Computed values

When an In atom (bonded to 6 O at 2.08 to 2.28 Å) in InGaZnO4 in a low-density amorphous state at 5.24 g/cm³ (melt-quench model no. 2, without defects) is calculated with r²SCAN with semicore states (remark: such values missed their lab check, which had only other elements; a learned potential made the glass), the C_Q(¹¹⁵In) is -164 MHz. We ran r²SCAN on an In atom (bonded to 6 O at 2.10 to 2.38 Å) in amorphous 2:1:1 indium-gallium-zinc oxide (melt-quench model no. 4, without defects) (remark: such values missed their lab check, which had only other elements; a learned potential made the glass) and found that its C_Q(¹¹⁵In) is 214 MHz and its ηQ is 0.87. When an In atom (bonded to 6 O; 3.77 Å from the defect) at an O vacancy holding one H (charge +1; as H on metal; the missing O was bonded to 2 In, 1 Ga and 1 Zn; nearest metals Zn at 1.9 Å, In at 2.2 Å, Ga at 2.4 Å, In at 2.6 Å and Zn at 3.1 Å) in amorphous In-Ga-Zn oxide (In:Ga:Zn = 2:1:2) is calculated with r²SCAN (remark: such values missed their lab check, which had only other elements; a learned potential made the glass; the sign means little, as η is near 1), the C_Q(¹¹⁵In) is -295 MHz and the ηQ is 0.92. When an In atom (with a share of the trapped electrons; neighbours O at 2.22, 2.25, 2.28 and 2.35 Å; nearest metal In at 3.03 Å; 1.52 Å from the defect) at an O vacancy (charge 0; the missing O was bonded to 2 In and 1 Ga; nearest metals In at 1.5 Å, In at 1.6 Å, Ga at 2.9 Å, Ga at 3.1 Å and In at 3.4 Å) in amorphous 3:1:2 indium-gallium-zinc oxide is calculated with r²SCAN (remark: such values missed their lab check, which had only other elements; a learned potential made the glass; it may ionize in a larger cell; includes a lasting rearrangement of the glass), the C_Q(¹¹⁵In) is -212 MHz and the ηQ is 0.55. When an In atom (neighbours O at 2.03, 2.05, 2.06 and 2.12 Å; nearest metal In at 3.33 Å; 2.32 Å from the defect) at an O vacancy (charge +2; the missing O was bonded to 4 In; nearest metals In at 2.2 Å, In at 2.3 Å, In at 2.3 Å, In at 2.7 Å and In at 3.6 Å) in amorphous form of In2O3 is calculated with HSE06 on r²SCAN geometries (remark: such values missed their lab check, which had only other elements; a learned potential made the glass; includes a lasting rearrangement of the glass), the C_Q(¹¹⁵In) is 175 MHz and the ηQ is 0.24. We ran LAK on r²SCAN geometries on an In atom (bonded to 6 O; 2.58 Å from the defect) at interstitial H (charge +1; as a hydroxyl; nearest metals Zn at 2.2 Å, Zn at 2.6 Å, In at 2.6 Å, In at 2.7 Å and In at 2.8 Å) in amorphous In-Ga-Zn oxide (In:Ga:Zn = 4:2:3) (remark: such values missed their lab check, which had only other elements; a learned potential made the glass) and found that its C_Q(¹¹⁵In) is 193 MHz. We ran r²SCAN with semicore states on an In atom (bonded to 5 O at 2.08 to 2.23 Å) in amorphous In-Ga-O with In:Ga = 1:1 (melt-quench model no. 2, without defects) (remark: such values missed their lab check, which had only other elements; a learned potential made the glass) and found that its C_Q(¹¹⁵In) is -235 MHz. We ran HSE06 on r²SCAN geometries on an In atom (bonded to 4 O; to 5 O without the defect; 2.56 Å from the defect) at an O vacancy holding two H (charge 0; as two H on metals; the missing O was bonded to 3 In and 1 Zn; nearest metals In at 1.9 Å, In at 2.5 Å, In at 2.5 Å, Zn at 2.6 Å and In at 3.6 Å) in amorphous In-Ga-Zn oxide (In:Ga:Zn = 5:1:3) (remark: such values missed their lab check, which had only other elements; a learned potential made the glass) and found that its C_Q(¹¹⁵In) is -316 MHz.